Relaxed structures from a DFT study of S on Ge's site at the 30° Shockley partial in Ge (Fd-3m)

They can include metastable forms and reference structures, such as a clean host or a free molecule. Learned potentials proposed many of the starting structures, and made any amorphous part.

The defect in the dipole's cell (Ge575S, charge +2), relaxed in r2SCAN:
576
Lattice="21.4749 -19.7064 0.976 20.3655 19.7064 -0.8394 0 0 16.0607" pbc="T T T"
Ge 12.521 9.417 -0.333
Ge 28.771 10.255 -0.28
Ge 17.225 6.144 -0.163
Ge 26.493 6.966 -0.191
Ge 26.472 9.416 -0.199
Ge 14.859 10.232 -0.213
Ge 14.889 12.701 -0.185
Ge 21.939 2.865 -0.058
Ge 17.277 3.687 -0.096
Ge 24.241 3.688 -0.086
Ge 24.189 6.143 -0.139
Ge 19.546 6.959 -0.136
Ge 19.528 9.417 -0.148
Ge 21.847 10.234 -0.146
Ge 21.855 12.692 -0.113
Ge 17.227 13.516 -0.122
Ge 24.17 13.514 -0.141
Ge 24.205 15.97 -0.073
Ge 17.284 15.976 -0.04
Ge 19.624 16.809 -0.019
Ge 19.738 -0.416 0.083
Ge 15.197 0.405 0.071
Ge 22.035 0.409 0.059
Ge 12.932 -0.429 0.154
Ge 12.968 -2.9 0.287
Ge 26.893 -2.866 0.29
Ge 29.355 -6.95 0.469
Ge 10.747 -6.302 0.461
Ge 31.691 -6.108 0.539
Ge 10.739 -3.896 0.461
Ge 31.688 -3.619 0.51
Ge 8.409 -7.02 0.586
Ge 6.142 -2.895 0.704
Ge 34.063 -2.825 0.883
Ge 6.203 -0.409 0.88
Ge 3.947 0.428 0.978
Ge 41.296 -0.425 1.113
Ge 39.012 0.418 1.176
Ge 4.232 2.886 1.205
Ge 6.601 3.684 1.284
Ge 34.268 -0.378 1.352
Ge 6.648 6.152 1.371
Ge 34.567 3.772 1.497
Ge 34.585 6.21 1.541
Ge 8.996 6.939 1.581
Ge 11.353 10.261 1.646
Ge 32.261 3.006 1.72
Ge 13.714 6.135 1.748
Ge 29.958 7.013 1.672
Ge 29.943 9.452 1.695
Ge 9.598 -0.653 1.795
Ge 11.434 2.811 1.755
Ge 13.754 3.67 1.831
Ge 27.667 6.16 1.803
Ge 16.042 6.957 1.828
Ge 16.033 9.42 1.809
Ge 25.315 10.229 1.819
Ge 25.314 12.679 1.846
Ge 18.456 2.863 1.936
Ge 25.426 2.855 1.908
Ge 20.767 3.682 1.939
Ge 27.712 3.706 1.859
Ge 20.713 6.138 1.881
Ge 23.026 6.956 1.869
Ge 23.004 9.411 1.858
Ge 18.361 10.236 1.856
Ge 18.379 12.698 1.89
Ge 20.704 13.518 1.904
Ge 23.25 -0.418 2.049
Ge 30.1 -0.387 2.025
Ge 25.555 0.386 2.001
Ge 20.754 15.976 1.981
Ge 23.076 16.807 1.959
Ge 16.283 -0.42 2.132
Ge 11.747 0.384 2.134
Ge 18.582 0.41 2.089
Ge 18.765 -16.816 2.195
Ge 21.088 -15.988 2.174
Ge 21.136 -13.529 2.249
Ge 21.077 -3.695 2.196
Ge 16.418 -2.875 2.224
Ge 23.399 -2.868 2.202
Ge 16.527 -12.686 2.308
Ge 23.463 -12.714 2.266
Ge 23.476 -10.253 2.299
Ge 16.524 -10.237 2.333
Ge 18.836 -9.421 2.293
Ge 25.806 -9.444 2.349
Ge 18.807 -6.967 2.28
Ge 25.794 -6.981 2.333
Ge 14.171 -6.165 2.348
Ge 21.121 -6.15 2.271
Ge 14.125 -3.711 2.293
Ge 28.124 -3.707 2.33
Ge 28.124 -6.167 2.43
Ge 9.582 -3.009 2.435
Ge 30.423 -2.81 2.42
Ge 32.249 0.65 2.359
Ge 30.497 -10.279 2.518
Ge 11.896 -9.46 2.457
Ge 11.88 -7.021 2.481
Ge 32.859 -6.961 2.589
Ge 7.255 -6.216 2.613
Ge 7.276 -3.778 2.658
Ge 35.204 -6.166 2.788
Ge 7.577 0.374 2.804
Ge 35.246 -3.7 2.879
Ge 37.615 -2.895 2.952
Ge 2.831 -0.427 2.979
Ge 0.547 0.416 3.041
Ge 37.898 -0.437 3.177
Ge 35.643 0.402 3.277
Ge 7.8 2.822 3.273
Ge 35.701 2.888 3.45
Ge 10.177 6.081 3.626
Ge 33.431 7.014 3.568
Ge 10.17 3.584 3.687
Ge 31.102 3.891 3.693
Ge 31.093 6.297 3.692
Ge 12.513 6.934 3.728
Ge 12.521 9.418 3.684
Ge 28.789 10.238 3.734
Ge 26.506 6.97 3.82
Ge 26.479 9.421 3.815
Ge 14.856 10.238 3.805
Ge 14.881 12.709 3.836
Ge 14.948 2.854 3.883
Ge 28.873 2.898 3.863
Ge 17.27 3.68 3.921
Ge 24.256 3.674 3.917
Ge 17.218 6.139 3.853
Ge 24.203 6.134 3.868
Ge 19.54 6.957 3.88
Ge 19.526 9.416 3.865
Ge 21.846 10.236 3.868
Ge 21.861 12.695 3.899
Ge 17.219 13.517 3.901
Ge 24.179 13.515 3.871
Ge 24.224 15.974 3.938
Ge 28.907 0.428 3.999
Ge 21.951 2.862 3.953
Ge 17.27 15.978 3.987
Ge 19.608 16.808 4.004
Ge 19.793 -0.416 4.082
Ge 26.646 -0.412 4.069
Ge 15.072 0.402 4.12
Ge 22.09 0.408 4.057
Ge 22.219 -16.819 4.174
Ge 17.637 -15.979 4.228
Ge 24.559 -15.991 4.198
Ge 17.597 -3.697 4.226
Ge 24.56 -3.703 4.239
Ge 19.904 -2.87 4.194
Ge 12.763 -0.453 4.233
Ge 17.671 -13.523 4.295
Ge 24.618 -13.53 4.277
Ge 19.986 -12.704 4.267
Ge 26.958 -12.722 4.344
Ge 19.99 -10.246 4.297
Ge 22.31 -9.432 4.302
Ge 15.343 -6.972 4.342
Ge 22.287 -6.974 4.286
Ge 17.649 -6.151 4.288
Ge 24.608 -6.16 4.317
Ge 12.97 -2.901 4.31
Ge 26.866 -2.858 4.274
Ge 13.068 -10.262 4.433
Ge 26.986 -10.252 4.37
Ge 15.367 -9.421 4.351
Ge 29.325 -9.441 4.496
Ge 29.345 -6.959 4.457
Ge 10.7 -6.173 4.486
Ge 31.68 -6.1 4.546
Ge 10.682 -3.71 4.494
Ge 31.701 -3.607 4.489
Ge 8.406 -7.021 4.602
Ge 6.184 -2.925 4.711
Ge 6.399 -0.458 4.826
Ge 34.086 -2.853 4.884
Ge 4.097 0.406 4.944
Ge 32.318 0.642 4.925
Ge 41.229 -0.427 5.174
Ge 38.944 0.416 5.249
Ge 4.254 2.875 5.209
Ge 34.453 -0.42 5.257
Ge 6.615 3.675 5.279
Ge 6.657 6.145 5.375
Ge 34.589 3.78 5.478
Ge 34.593 6.216 5.55
Ge 32.294 2.994 5.599
Ge 9.002 6.934 5.593
Ge 29.955 7.02 5.739
Ge 29.944 9.456 5.739
Ge 11.349 10.266 5.66
Ge 11.401 2.796 5.786
Ge 13.702 6.122 5.768
Ge 27.662 6.164 5.825
Ge 16.034 6.949 5.845
Ge 16.03 9.414 5.823
Ge 25.314 10.225 5.834
Ge 30.272 -0.362 5.921
Ge 18.462 2.863 5.946
Ge 25.413 2.873 5.941
Ge 13.736 3.651 5.852
Ge 20.772 3.683 5.947
Ge 27.704 3.71 5.865
Ge 20.716 6.139 5.891
Ge 23.029 6.953 5.873
Ge 23.004 9.408 5.868
Ge 18.36 10.23 5.871
Ge 18.383 12.692 5.902
Ge 25.308 12.674 5.867
Ge 20.709 13.515 5.917
Ge 20.759 15.974 5.991
Ge 23.085 16.808 5.967
Ge 16.322 -0.422 6.096
Ge 23.221 -0.417 6.101
Ge 18.612 0.41 6.066
Ge 25.507 0.417 6.067
Ge 18.754 -16.817 6.22
Ge 21.079 -15.986 6.197
Ge 21.06 -3.695 6.221
Ge 16.43 -2.876 6.226
Ge 23.368 -2.87 6.219
Ge 21.132 -13.527 6.268
Ge 16.533 -12.683 6.317
Ge 23.459 -12.707 6.284
Ge 16.525 -10.234 6.348
Ge 23.478 -10.246 6.313
Ge 18.836 -9.42 6.31
Ge 18.807 -6.967 6.299
Ge 25.805 -6.968 6.336
Ge 21.119 -6.15 6.285
Ge 14.136 -3.714 6.312
Ge 28.114 -3.668 6.321
Ge 11.571 0.359 6.258
Ge 11.898 -9.463 6.445
Ge 25.809 -9.433 6.362
Ge 11.885 -7.026 6.444
Ge 14.178 -6.167 6.355
Ge 28.134 -6.138 6.42
Ge 30.441 -2.796 6.4
Ge 30.498 -10.287 6.529
Ge 32.846 -6.955 6.596
Ge 7.248 -6.223 6.634
Ge 9.548 -2.999 6.584
Ge 7.253 -3.787 6.706
Ge 35.189 -6.162 6.812
Ge 35.231 -3.693 6.909
Ge 2.899 -0.424 6.938
Ge 7.391 0.413 6.929
Ge 37.589 -2.885 6.978
Ge 0.613 0.416 7.011
Ge 37.746 -0.417 7.242
Ge 9.527 -0.647 7.259
Ge 7.764 2.846 7.308
Ge 35.446 0.452 7.357
Ge 35.657 2.918 7.474
Ge 10.166 6.09 7.649
Ge 33.435 7.013 7.581
Ge 10.151 3.593 7.713
Ge 31.159 3.704 7.689
Ge 31.141 6.167 7.698
Ge 12.507 6.935 7.744
Ge 12.518 9.418 7.694
Ge 26.494 6.966 7.837
Ge 26.473 9.416 7.831
Ge 14.856 10.233 7.818
Ge 28.772 10.255 7.75
Ge 14.886 12.703 7.842
Ge 29.073 0.456 7.937
Ge 14.964 2.853 7.894
Ge 28.869 2.903 7.868
Ge 17.278 3.686 7.933
Ge 24.238 3.694 7.935
Ge 17.226 6.144 7.867
Ge 24.188 6.147 7.887
Ge 19.547 6.958 7.893
Ge 19.529 9.416 7.881
Ge 21.848 10.232 7.883
Ge 21.855 12.691 7.916
Ge 17.224 13.516 7.909
Ge 24.17 13.513 7.889
Ge 26.767 -0.402 8.042
Ge 21.939 2.866 7.97
Ge 17.275 15.976 7.993
Ge 24.205 15.97 7.958
Ge 19.618 16.809 8.015
Ge 19.738 -0.416 8.111
Ge 15.197 0.404 8.101
Ge 22.034 0.411 8.079
Ge 22.234 -16.819 8.182
Ge 17.617 -15.983 8.249
Ge 24.573 -15.992 8.202
Ge 17.581 -3.695 8.249
Ge 24.559 -3.698 8.244
Ge 19.886 -2.869 8.214
Ge 12.933 -0.428 8.183
Ge 17.66 -13.524 8.313
Ge 24.624 -13.531 8.284
Ge 19.979 -12.706 8.284
Ge 19.99 -10.248 8.313
Ge 22.311 -9.43 8.316
Ge 22.291 -6.972 8.297
Ge 17.637 -6.15 8.304
Ge 24.613 -6.155 8.32
Ge 12.97 -2.899 8.316
Ge 26.869 -2.852 8.28
Ge 26.965 -12.729 8.352
Ge 26.987 -10.257 8.377
Ge 13.05 -10.245 8.449
Ge 15.361 -9.428 8.367
Ge 15.331 -6.977 8.361
Ge 29.323 -9.439 8.504
Ge 29.337 -6.956 8.451
Ge 10.747 -6.302 8.491
Ge 10.74 -3.896 8.49
Ge 31.678 -3.598 8.488
Ge 8.41 -7.021 8.616
Ge 31.668 -6.094 8.558
Ge 6.141 -2.895 8.735
Ge 34.044 -2.832 8.911
Ge 6.203 -0.41 8.911
Ge 3.947 0.428 9.01
Ge 41.294 -0.426 9.145
Ge 39.009 0.417 9.206
Ge 4.232 2.886 9.236
Ge 6.602 3.686 9.316
Ge 34.267 -0.386 9.375
Ge 6.648 6.154 9.401
Ge 34.566 3.77 9.527
Ge 34.585 6.209 9.571
Ge 8.993 6.947 9.619
Ge 32.26 3.004 9.748
Ge 29.959 7.014 9.701
Ge 29.944 9.453 9.726
Ge 11.351 10.263 9.674
Ge 9.599 -0.653 9.825
Ge 11.434 2.811 9.785
Ge 13.714 6.135 9.777
Ge 27.667 6.164 9.833
Ge 16.033 9.42 9.838
Ge 25.315 10.228 9.849
Ge 25.413 2.887 9.944
Ge 13.755 3.669 9.861
Ge 27.708 3.711 9.882
Ge 20.713 6.139 9.911
Ge 16.042 6.957 9.858
Ge 23.025 6.957 9.898
Ge 23.004 9.411 9.888
Ge 18.362 10.235 9.885
Ge 18.379 12.697 9.919
Ge 25.314 12.678 9.876
Ge 20.704 13.516 9.934
Ge 30.093 -0.38 10.034
Ge 25.531 0.43 10.006
Ge 18.456 2.863 9.965
Ge 20.767 3.684 9.967
Ge 20.753 15.975 10.011
Ge 23.076 16.807 9.99
Ge 23.24 -0.407 10.08
Ge 18.581 0.409 10.117
Ge 18.764 -16.817 10.226
Ge 21.088 -15.988 10.205
Ge 21.054 -3.694 10.237
Ge 23.368 -2.859 10.213
Ge 16.282 -0.42 10.162
Ge 11.747 0.383 10.164
Ge 21.136 -13.53 10.279
Ge 16.527 -12.687 10.338
Ge 23.463 -12.714 10.295
Ge 23.475 -10.253 10.326
Ge 18.835 -9.421 10.323
Ge 18.806 -6.967 10.309
Ge 25.789 -6.98 10.342
Ge 21.12 -6.15 10.294
Ge 14.124 -3.711 10.322
Ge 28.119 -3.705 10.318
Ge 16.417 -2.875 10.253
Ge 16.523 -10.237 10.364
Ge 25.805 -9.443 10.371
Ge 14.171 -6.165 10.377
Ge 28.117 -6.163 10.423
Ge 30.415 -2.803 10.413
Ge 32.246 0.643 10.377
Ge 30.492 -10.267 10.548
Ge 11.896 -9.459 10.488
Ge 11.88 -7.021 10.511
Ge 9.582 -3.01 10.465
Ge 32.855 -6.96 10.593
Ge 7.256 -6.217 10.643
Ge 7.277 -3.778 10.687
Ge 35.199 -6.168 10.817
Ge 7.578 0.374 10.834
Ge 35.226 -3.702 10.907
Ge 37.602 -2.894 10.989
Ge 2.831 -0.427 11.01
Ge 0.548 0.416 11.072
Ge 37.894 -0.437 11.209
Ge 35.636 0.399 11.303
Ge 7.801 2.822 11.304
Ge 35.699 2.885 11.48
Ge 33.43 7.013 11.598
Ge 10.171 3.583 11.718
Ge 31.102 3.888 11.721
Ge 10.178 6.08 11.656
Ge 31.093 6.295 11.722
Ge 12.522 9.418 11.71
Ge 12.513 6.934 11.757
Ge 26.505 6.972 11.85
Ge 26.479 9.422 11.846
Ge 14.857 10.236 11.834
Ge 28.789 10.239 11.764
Ge 14.948 2.854 11.914
Ge 28.867 2.911 11.891
Ge 17.219 6.139 11.883
Ge 24.199 6.146 11.904
Ge 19.541 6.956 11.91
Ge 19.527 9.415 11.895
Ge 21.847 10.235 11.899
Ge 14.881 12.708 11.862
Ge 21.862 12.694 11.929
Ge 17.219 13.516 11.931
Ge 24.18 13.515 11.901
Ge 28.904 0.44 12.005
Ge 21.946 2.869 11.985
Ge 17.27 3.679 11.952
Ge 24.248 3.69 11.954
Ge 17.269 15.977 12.016
Ge 24.226 15.974 11.967
Ge 19.607 16.808 12.034
Ge 26.76 -2.809 12.143
Ge 19.786 -0.412 12.115
Ge 26.626 -0.357 12.088
Ge 22.081 0.415 12.086
Ge 22.22 -16.817 12.205
Ge 24.56 -15.989 12.229
Ge 19.886 -2.867 12.231
Ge 15.071 0.402 12.151
Ge 17.636 -15.981 12.258
Ge 17.669 -13.524 12.326
Ge 24.619 -13.526 12.307
Ge 19.986 -12.705 12.297
Ge 19.987 -10.248 12.328
Ge 22.309 -9.434 12.329
Ge 22.274 -6.978 12.315
Ge 17.646 -6.151 12.318
Ge 24.599 -6.172 12.328
Ge 17.585 -3.698 12.261
Ge 24.496 -3.721 12.277
Ge 12.97 -2.902 12.34
Ge 12.764 -0.455 12.263
Ge 26.96 -12.72 12.375
Ge 26.984 -10.247 12.394
Ge 15.366 -9.423 12.381
Ge 15.341 -6.973 12.373
Ge 13.067 -10.263 12.464
Ge 29.316 -9.426 12.538
Ge 29.35 -6.922 12.452
Ge 10.699 -6.172 12.516
Ge 10.682 -3.71 12.523
Ge 31.673 -3.628 12.477
Ge 8.406 -7.02 12.633
Ge 31.696 -6.112 12.569
Ge 6.185 -2.925 12.74
Ge 34.073 -2.851 12.93
Ge 6.4 -0.459 12.856
Ge 32.315 0.625 12.944
Ge 4.098 0.406 12.973
Ge 41.229 -0.426 13.204
Ge 4.255 2.875 13.239
Ge 34.454 -0.421 13.293
Ge 38.944 0.417 13.278
Ge 6.616 3.675 13.309
Ge 6.658 6.146 13.405
Ge 34.582 3.769 13.508
Ge 32.281 2.983 13.632
Ge 34.587 6.209 13.58
Ge 9.002 6.933 13.623
Ge 11.353 10.262 13.689
Ge 11.402 2.793 13.815
Ge 13.703 6.122 13.798
Ge 29.954 7.02 13.769
Ge 29.943 9.457 13.769
Ge 13.736 3.651 13.882
Ge 27.704 3.713 13.898
Ge 20.715 6.14 13.923
Ge 27.661 6.167 13.856
Ge 16.035 6.948 13.875
Ge 23.027 6.956 13.91
Ge 16.031 9.414 13.852
Ge 23.003 9.41 13.902
Ge 18.361 10.23 13.9
Ge 25.313 10.226 13.865
Ge 18.384 12.691 13.931
Ge 25.308 12.675 13.897
Ge 20.709 13.515 13.946
Ge 30.234 -0.341 13.952
Ge 18.46 2.865 13.978
Ge 25.411 2.884 13.974
Ge 20.77 3.684 13.981
Ge 20.762 15.974 14.019
Ge 23.088 16.808 13.996
Ge 16.32 -0.421 14.128
Ge 23.209 -0.408 14.131
Ge 18.608 0.412 14.1
Ge 25.495 0.426 14.101
Ge 21.083 -15.982 14.228
Ge 18.756 -16.814 14.25
Ge 21.136 -13.521 14.299
Ge 16.529 -12.688 14.347
Ge 23.466 -12.699 14.315
Ge 23.482 -10.232 14.344
Ge 18.833 -9.423 14.341
Ge 18.801 -6.969 14.33
Ge 21.114 -6.152 14.317
Ge 14.132 -3.714 14.344
Ge 21.043 -3.698 14.256
Ge 16.423 -2.876 14.261
Ge 23.346 -2.86 14.259
Ge 11.572 0.357 14.287
Ge 16.521 -10.238 14.379
Ge 25.827 -9.426 14.394
Ge 25.774 -6.943 14.37
Ge 14.176 -6.167 14.386
S 28.124 -3.693 14.393
Ge 30.515 -2.779 14.442
Ge 11.897 -9.463 14.475
Ge 11.885 -7.026 14.474
Ge 28.145 -6.195 14.472
Ge 30.501 -10.284 14.559
Ge 32.854 -6.96 14.628
Ge 9.548 -2.999 14.614
Ge 7.248 -6.223 14.664
Ge 7.253 -3.786 14.736
Ge 35.196 -6.165 14.843
Ge 35.234 -3.696 14.942
Ge 37.593 -2.883 15.009
Ge 2.9 -0.424 14.967
Ge 0.614 0.417 15.04
Ge 7.391 0.412 14.958
Ge 9.528 -0.647 15.289
Ge 37.747 -0.415 15.272
Ge 7.764 2.845 15.338
Ge 35.447 0.453 15.393
Ge 35.656 2.919 15.505
Ge 33.434 7.013 15.612
Ge 10.153 3.589 15.74
Ge 31.16 3.705 15.724
Ge 10.169 6.084 15.677
Ge 31.14 6.168 15.727
Ge 12.508 6.934 15.774
Ge 14.963 2.853 15.926
Ge 28.869 2.909 15.902
Ge 26.787 -0.403 16.046
Ge 29.085 0.462 15.992
Ge 22.235 -16.817 16.212
Ge 24.573 -15.991 16.231
Ge 17.617 -15.982 16.278
Ge 17.66 -13.524 16.343
Ge 24.625 -13.529 16.315
Ge 19.98 -12.706 16.315
Ge 19.989 -10.248 16.343
Ge 22.31 -9.432 16.35
Ge 22.28 -6.976 16.332
Ge 17.635 -6.15 16.336
Ge 17.579 -3.695 16.28
Ge 24.559 -3.715 16.253
Ge 19.881 -2.869 16.252
Ge 26.966 -12.73 16.383
Ge 26.986 -10.256 16.416
Ge 15.36 -9.429 16.398
Ge 15.33 -6.978 16.391
Ge 24.604 -6.167 16.374
Ge 13.049 -10.246 16.479
Ge 29.322 -9.446 16.531
